Within DD-PBE0 on HSE06 geometries, Si on Hf's site next to W on Hf's site in HfZrO4 (Pc) (polar orthorhombic phase, Hf and Zr in alternate (001) planes, charge 0, spin 1, about C1 symmetry, nucleus: Hf with 7 O at 2.03 to 2.30 Å, 3.74 Å from the atom with the most spin) (remark: hardly checked against measurements for such a metal; the isotropic part lacks core polarization) is found to have a ¹⁷⁷Hf Fermi contact hyperfine interaction of 3.38 MHz and an axial part (A∥ − A_iso)/2 of the ¹⁷⁷Hf hyperfine tensor of 0.29 MHz. Al(CH3)3* on Mo(321) at an acac precoverage of 1.8 nm⁻² (1.67 nm² cell, acac: acetylacetonate) was studied in rev-vdW-DF2 (remark: an adsorbed state may be short-lived; it may split as it lands; the layer has a lower arrangement that the search missed), where its net Bader charge of the adsorbate equals -0.32 e, its adsorbate-induced work function change equals -0.02 eV and its highest harmonic vibrational frequency of the adsorbate equals 3023 1/cm. the step Ru(acac)2(CO)2* → Ru(acac)(CO)2* + acac* on an Ru(0001) slab carrying 13.2 preadsorbed Al per nm² (1.59 nm² cell, acac: acetylacetonate) was studied in optB88-vdW//rev-vdW-DF2 (remark: the same calculation in rev-vdW-DF2 missed its lab check on clean surfaces' barriers; the surface itself rearranges; the search may have missed a lower arrangement of the layer; it binds differently on the clean surface; the clean surface's value is doubtful), where its transition-state destabilisation relative to the clean surface, both energies referenced to the gas (positive = less stable) equals -0.68 eV. Within ωB97M-V/SMD//B3LYP-D4, the aqueous cleavage of the Si-H bond of SiF3-H by F⁻ with NH4⁺ (1 M pre-complexed etchant, +3 explicit H2O, associative route) (remark: this method missed its lab check) is found to have a G_rel of the reactant complex (RC) at 25 °C, with the infinitely separated reactants set to zero of 29.6 kJ mol⁻¹, a ΔG of the first intermediate (adduct) vs. separated reactants at 25 °C of -31.8 kJ mol⁻¹, a free energy of the second transition state (formation of the Si–O bond) relative to the isolated reactants at 25 °C of -15.3 kJ mol⁻¹, a free energy of intermediate 2 (an adduct) with respect to the isolated reactants at 25 °C of -19.2 kJ mol⁻¹, a Gibbs energy of the third transition state relative to the separated reactants (Si-H breaks and 3 H transfers, 25 °C) of 35.9 kJ/mol and a free energy of the product complex with respect to the isolated reactants at 25 °C of -118.0 kJ mol⁻¹. Within HSE06, oxygen vacancy with 2 incorporated fluorine atoms near the interface of monoclinic HfO2(001) on amorphous SiO2 (5.9 Å inside the m-HfO2 layer, measured from interface 1) (remark: one site in one model; its depth differs with its charge; this method missed its lab check) is found to have a Fermi level above the monoclinic HfO2 VBM at which charge states +1 and 0 have equal formation energy of 1.38 eV, a Fermi level above the monoclinic HfO2 VBM at which charge states 0 and -1 have equal formation energy of 5.60 eV and a Fermi level above the monoclinic HfO2 VBM at which charge states -1 and -2 have equal formation energy of 5.65 eV. A Si atom (bonded to N and 3 C) of intact adsorbed SiMe3(NMe2) on ZnO(10-10) (wurtzite), fluorinated, 11.9 F per square nanometre (θ = 0.75 nm⁻²) was studied in PBEsol ΔSCF on r2SCAN+rVV10 geometries (remark: not checked against measurements; the surface is metastable, as it has a lower form; a bond of the surface opens), where its Si 2p3/2 core-level shift relative to Si bonded to N and 3 C in gas-phase SiMe3(NMe2) equals 1.31 eV. Within B3LYP-D4/C-PCM, the second transition state in the aqueous cleavage of the Si-N bond of Si(NH2)2F-N(SiH3)2 (a cluster model of silicon nitride) by HO2⁻ (keeping its O-O bond) (3 further explicit waters, etchant at 1 mol/L, associative path; at this point: H transfer) is found to have a distance between the central Si and the leaving N of 1.764 angstrom and an imag. freq. (abs. value) of 830 1/cm. Within DD-RSH-CAM, an Er dopant on an Al site (ErAl) in GaAl7N8 (Cm) (alloy with ordered site occupancy, 2a crystallographic site with 4 adjacent nitrogen atoms, 1.90 Å away on average) is found to have a zero-phonon line (ZPL) for electron capture at q = +1 of 5.28 eV, a Franck-Condon shift dFC for capture of an electron by a center of charge +1 of 0.77 eV, a mean energy of the phonons coupled to electron capture by a center of charge +1 of 69 meV, a lower limit of the Huang-Rhys parameter for electron capture at q = +1 of 11.1, a classical activation energy for non-radiative electron capture by a centre of charge +1 of 6.66 eV and a PL band maximum ħω_max for radiative capture of a CBM electron in charge state +1 of 4.52 eV. Within r2SCAN+rVV10, a Pca2_1 HfO2 (111) slab in vacuum (6 cation layers) (polar axis c, with 1 × (OH⁻ added on the positive face and H⁺ added on the negative face), doped with 1 Ti for Hf per 45 Å² cell, dopants in the outermost cation layer at the polarization's negative face) (remark: not checked against measurements; sensitive to the arrangement of H; the k-mesh can miss a band edge) is found to have an ionization energy at the positive polar face of 6.52 eV, an IP (P⁻ surface) of 6.07 eV, an electron affinity of the positive polar surface of 3.60 eV, an electron affinity χ of the negatively poled surface of 3.16 eV and a calculated band gap (counting any surface states) of 2.91 eV. The etch step (*Ge)2(*GeH)Ge(OH) + HF(g) → (*Ge)2(*GeH)GeF + H2O(g) (HF replacing OH) on Ge(100)-(2×1) fully covered by OH–Ge–Ge–H dimers, all oriented the same way within the row (Ge centre, initial d(Ge–O) = 1.80 Å, d(Ge–Ge) = 2.44, 2.45, 2.52 Å, breaking the bond initially 1.80 Å long, 1.28 nm² cell) was studied in rev-vdW-DF2//r2SCAN+rVV10 (remark: r2SCAN+rVV10 missed its lab check on barriers), where its Ea (from the adsorbed state) equals 0.49 eV, its ΔE‡ measured from the separated reactants equals -0.31 eV, its transition-state energy relative to the adsorbed products equals 0.50 eV and its overall Ea (max. rise from any state to a later one, incl. desorption) equals 0.52 eV. The band of the bend of CH bonded to two C (mixed with the C-C stretch of CH bonded to two C; the highest in wavenumber of 9 such; one mode per cell) at the reacting site after the step N-H* + SiPh(OMe)3 → N-SiPh(OMe)2* + MeOH on β-Si3N4(0001) with 6.0 NH2/nm² and 6.0 NH/nm² (supercell cross-section 1.5 nm²) was studied in r2SCAN+rVV10 (remark: not checked against measurements; the product may have lower forms), where its absolute IR intensity A per cell (E-field perpendicular to the surface) equals 0.1 km/mol. An H atom (neighbours In at 1.85 Å (which has 4 O), In at 1.89 Å (5 O); nearest O at 2.62 and 2.68 Å; H at 2.26 Å) at an O vacancy holding two H (charge 0; as two H on metals; the missing O was bonded to 2 In and 2 Zn; nearest metals Zn at 2.1 Å, In at 2.3 Å, In at 2.5 Å, In at 3.0 Å and Zn at 3.3 Å) in a-InZnO (In:Zn = 2:1) was studied in LAK on r2SCAN geometries (remark: such values missed their lab check, which had only other elements; a learned potential made the glass; includes a lasting rearrangement of the glass), where its ²H NMR quadrupolar coupling parameter C_Q equals 0.055 MHz and its EFG asymmetry parameter η equals 0.53.